HSE06 ΔSCF on r2SCAN+rVV10 geometries predicts that a surface O atom (bonded to Hf, and to W of the adsorbate; 0.2 Å above the adsorbate-free surface's top heavy atom) beside reacted WCl6 (split into Cl5W (on Hf and O) and Cl (on Hf)) on hydroxylated monoclinic HfO2(-111) surface (2.3 terminal OH/nm², 2.3 bridging OH/nm²) (surface coverage 0.76 nm⁻²) (remark: its lab check passed, but had no case like this; other products may be lower; less sure, as electrons probably drifted into a level that the hole pulls down) has a BE(O 1s) relative to E_vac of the surface prior to adsorption (single-line experimental calibration) of 536.70 eV and a ΔE_B(O 1s) relative to the substrate line of 1.50 eV.